Simulation summary

| Formula | System | Theory | Remark | O 1s core-level shift (CLS) from the mean O binding energy in the pristine film [eV] |
|---|---|---|---|---|
| amorphous gallium-zinc oxide (5:1 Ga:Zn) | O atom (neighbours Ga at 1.85 Å (which has 4 O), Ga at 1.94 Å (4 O), Ga at 2.05 Å (5 O); H at 2.25 Å; 2.25 Å from the defect) at interstitial H (charge -1; as H on metal; nearest metals Zn at 1.6 Å, Ga at 1.8 Å, Ga at 2.7 Å, Ga at 2.8 Å and Ga at 2.8 Å) | r2SCAN ΔSCF | not checked against measurements; a learned potential made the glass; usually not the lowest form at this charge; without the cell's charged background, about 0.2 eV higher per unit of positive charge | -0.49 |
| amorphous oxide with a metal composition of In:Ga:Zn = 3:1:1 | O atom (neighbours Zn at 1.89 Å (which has 4 O), In at 2.09 Å (5 O), In at 2.12 Å (5 O); 2.6 Å from the defect) at interstitial H (charge -1; as H on metal; nearest metals In at 1.9 Å, In at 2.0 Å, Zn at 2.7 Å, Ga at 2.9 Å and In at 3.4 Å) | LAK ΔSCF on r2SCAN geometries | not checked against measurements; a learned potential made the glass; usually not the lowest form at this charge; without the cell's charged background, about 0.2 eV higher per unit of positive charge | -1.18 |